AM05 run on WSc2B6 in P6/mmm, no. 191 finished: electronic density of states near the Fermi level (within about 0.2 eV) = 0.118 states/eV per atom
LDA run on Ba2STe in P4/mmm finished: E − E(R-3m) = 62.40 meV per atom
vdW-DF-cx run on Ni3RhLu2 in R-3m, no. 166 (remark: without LO-TO splitting) finished: highest phonon wavenumber at q = 0 (without LO–TO splitting) = 322 cm-1
SevenNet-l3i5 (machine-learned potential) run on Sn6AuNi5 in R-3, no. 148, -2.25% biaxial (0001) strain at constant perpendicular cell length (remark: without LO-TO splitting) finished: highest phonon wavenumber at q = 0 (without LO–TO splitting) = 252 cm-1
PBEsol run on Ge3Si in Pmma, no. 51, (010) plane strained biaxially by +1.5% finished: V/N = 22.5 Å3/atom
r²SCAN run on Mg6NPBi2 in Fm-3m, no. 225 finished: V/N = 19.9 Å3/atom
r²SCAN+SOC run on InGa2Sb2 in P-3m1, no. 164 finished: electronic density of states near the Fermi level (within about 0.2 eV) = 0.380 states/eV per atom
MGGAC run on AlB5Sb5As in Pm, no. 6 finished: reciprocal of the direction-averaged inverse hole effective mass = 0.239 m_0